Simulation summary

We ran hybrid DFT (HSE06) on tetragonal Cu1 Hf2 Pd1 [P4/mmm] and found that its calculated energy gap is 0.0 eV. When the (010) face of orthorhombic Co1 P1 Te1 [Pca2₁] (slab thickness = 5.8 Å) is calculated with GW (G₀W₀@PBE), the calculated E_g (direct) is 1.004 eV. We ran hybrid DFT (HSE06) on the (010) face of monoclinic Ag1 Br1 H3 N1 [P2₁/m] (slab thickness = 14.8 Å) and found that its IP is 6.0 eV. We ran r2SCAN+D3(BJ) on trigonal S1 Sb2 Y3 [P3̄m1] and found that its density of states within about 0.2 eV of the Fermi energy is 0.272 states/eV per atom. When Ni substituting for Mg in Mg2C3 [Pnnm] (12.5% Ni) is calculated with evGW@r2SCAN (remark: doubtful), the calculated max. energy gap near E_F is 2.110 eV. When the (101̄0) face of trigonal Mn2 O6 Zn1 [P3̄1m] (slab thickness = 12.4 Å) is calculated with PBEsol+DMFT, the maximum long-time d-shell magnetic moment in the paramagnetic phase is 2.805 μ_B and the largest equal-time local magnetic moment of any d shell is 3.044 μ_B. We ran MACE-MPA-0 (machine-learned potential) on Cr8Ru [I4/mmm] and found that its ΔH_f is 0.1 eV atom⁻¹. We ran r2SCAN+D3(BJ)-ATM on fluorine on the oxygen site (F_O) (site 2 of 3) in monoclinic Ge1 O8 S2 [C2/m] (substitution level 1/24) and found that its calculated max. energy gap near E_F is 2.109 eV and its calculated E_LUMO − E_HOMO is 1.023 eV. We ran DFT (PBEsol) on lead on the antimony site (Pb_Sb) (site 3 of 3) in orthorhombic La4 Ni3 Sb8 [Fmm2] (substitution level 1/16) and found that its density of states within about 0.4 eV of the Fermi energy is 0.587 states/eV per atom. When the (110) face of orthorhombic Ni2 W1 [Immm] (slab thickness = 4.2 Å) is calculated with hybrid DFT (HSE06), the density of states within about 0.2 eV of the Fermi energy is 0.578 states/eV per atom. When the (100) face of tetragonal Br5 In1 Na4 [I4/m] (slab thickness = 19.2 Å) is calculated with DFT (PBEsol), the calculated E_g (direct) is 2.438 eV. We ran rev-vdW-DF2 on a neutral Mo vacancy in Zr2WMoC4 [P2/m] (32-atom cell) and found that its density of states within about 0.4 eV of the Fermi energy is 0.325 states/eV per atom. When orthorhombic C4 Fe1 Mn3 [Pmm2] is calculated with DFT (r2SCAN), the bulk modulus is 143 GPa. We ran DFT (PBEsol) on Mg2ScCu [I4/mmm] and found that its V/N is 19 Å³ per atom. We ran DFT (r2SCAN) on gallium on the zinc site (Ga_Zn) in trigonal Ag1 Au2 Ca1 Zn2 [P3̄m1] (substitution level 1/12) and found that its substitution energy is -0.2 eV. We ran optB88-vdW on a 2D form of monoclinic Br4 Nb1 O1 Tl1 [C2] (N = 2 layers) and found that its IP is 6.9 eV. We ran DFT (r2SCAN) on a neutral vacant sodium site (Va_Na) (site 2 of 3) in rhombohedral Cl6 Lu1 Na3 [R3] (30 atoms/cell) and found that its average nearest-neighbor outward relaxation at the defect site is 0.036 Å and its greatest distance moved by any host atom is 0.197 Å. We ran hybrid DFT (HSE06) on a 2D form of Se6 Sn2 Te1 and found that its unit cell dimension a is 3.861 Å, its b-axis lattice constant is 20.02 Å and its thickness d from the bottommost to the topmost atom is 3.245 Å. When tetragonal ordered Mg₀.₅Cd₀.₂₅Hg₀.₂₅Te [I4̄] is calculated with B3PW91, the calculated energy gap is 2.2 eV. When the (110) surface of WRh [P4/mmm] (11.6 Å film) is calculated with DFT-LDA (remark: doubtful: it includes the strain energy of another functional's geometry), the surface energy per unit area is 3.6 J m⁻². When hexagonal C3 Ta4 Zr1 [P6₃/mmc] is calculated with SOGGA11, the density of states within about 0.4 eV of the Fermi energy is 0.509 states/eV per atom, the C11 is 341.5 GPa, the C12 is 208.7 GPa, the C13 is 109.2 GPa, the C33 is 361.4 GPa and the C44 is -27.61 GPa. When the (110) face of monoclinic Ag7 Au3 [C2/m] (slab thickness = 7.8 Å) is calculated with r2SCAN+SOC, the electron work function is 4.3 eV. When cobalt on the platinum site (Co_Pt) (next to 4 Mg and 8 Pt) in tetragonal Bi1 Mg1 Pt6 [P4/mmm] (substitution level 1/24) is calculated with DFT (r2SCAN), the substitution energy is 0.3 eV. When the (001) surface of CsKO [C2/m] (20.3 Å film) is calculated with HISS+SOC, the IP is 2.7 eV.